Computed values

Formula	System	Method	Remark	Solution energy (against a free Mg atom) [eV]
excess Mg atom in non-crystalline Ta2O5	defect charge +2, EF at mid-gap, mean over cells (lowest-energy site in each)	HSE06 on r2SCAN geometries	not checked against measurements; a learned potential made the glass	-6.42